Simulation summary

* ZrBaGeO5 [C2/c]: DFT-r2SCAN formation energy -2.95 eV/atom
* AlGa2Au2 [P6_3/mmc]: DFT-r2SCAN field gradient Vzz (Ga) -2.24 ×10²¹ V/m², field gradient's asymmetry (Ga) 0.00, quadrupole coupling size (Ga) 9.25 MHz, highest NQR line (Ga) 4.63 MHz, field gradient Vzz (Al) 1.49 ×10²¹ V/m², field gradient's asymmetry (Al) 0.00